- AuNi2Y3 [P4/mmm]: r2SCAN density 7.854 g/cm³, mean distance to the nearest neighbour 2.964 Å, lattice constant a 3.438 Å, lattice constant c 10.39 Å, mean distance from the Au site to its 8 nearest neighbours 3.074 Å